{"compound": "CHCCHCHCO adsorbed on Pt(111)", "method": "rev-vdW-DF2", "shortest bond from adsorbate C to surface Pt [Å]": 1.99, "longest C-H bond length within the adsorbate [Å]": 1.10, "longest C-C bond length within the adsorbate [Å]": 1.51, "C-O bond length within the adsorbate [Å]": 1.20}